Simulation summary

GGA-PBE predicts that 3C-gallium phosphide(110) (film thickness 3.9 Å) has a surface energy of 0.57 J/m2. Experimentally, it has a surface energy of 0.94 J/m² ((110) face, fracture energy, fracture experiments).
SevenNet-l3i5 (machine-learned potential) predicts that the (100) surface of W2MoSi6 (space group C2/m) (17.6 Å film) has a surface energy of 2.39 J/m2.